First-principles data

We ran RPBE ΔSCF on r2SCAN+rVV10 geometries on a surface Ta atom (bonded to 5 N, and to F of the adsorbate; 0.7 Å below the adsorbate-free surface's top heavy atom; one of 3 alike) beside intact adsorbed SiF4 on clean cubic TaN(100) in a distorted geometry (0.65 nm⁻² coverage) (remark: its lab check passed, but had no case like this; the thin slab distorts; the surface is metastable, as it has a lower form; partly dissociated, with a bond stretched by over 18%; the slab is probably too thin, so it may be 0.4 eV off; its calibration, in a metal, may not carry over) and found that its Ta 4f7/2 binding energy (referenced to the Fermi level, calibrated to one measured line) is 23.90 eV.